Simulation summary

[DFT-HSE06] CaPd2AsP3 (space group Imm2): formation energy from the elements = -0.61 eV per atom
[r²SCAN+rVV10] Zn4MnZr (space group F-43m): mean density of states in a window of roughly ±0.2 eV centred on E_F = 0.435 states/eV per atom, electron spin polarization in an energy window around E_F = -39.21 %, largest on-site spin moment = 3.357 Bohr magnetons
[DFT-HSE06] Hg4CdS4Se (space group R3m): calculated energy band gap = 0.54 eV
[DFT-r2SCAN] RuVNbC (space group P-6m2): ρ = 8.489 g cm⁻³, average nearest-neighbour interatomic distance = 2.231 angstrom, unit-cell parameter a = 2.962 angstrom, c-axis lattice parameter = 13.23 angstrom, mean distance between the vanadium site and the 3 closest atoms = 2.020 angstrom
[DFT-PBEsol] Pd4PtNiMg6 (space group I4/mmm), -0.8% uniaxial strain parallel to [001] (remark: without LO-TO splitting): ω_max(Γ) = 328 1/cm
[WC] BeTe (space group F-43m), +2.4% equibiaxial strain in (110), other strain components zero: strain energy = 11.15 meV atom⁻¹, average of the two in-plane principal stresses (tension taken as positive) = 3.274 GPa
[DFT-PBEsol] Ga4Pt2ZrHf (space group Amm2), at a pressure of 8 GPa: min. optical phonon freq. at Γ (imag. as negative) = 83.52 1/cm
[DFT-HSE06] CaBaH2O2At2 (space group Cm) (remark: without LO-TO splitting): ω_max(Γ) = 3817 1/cm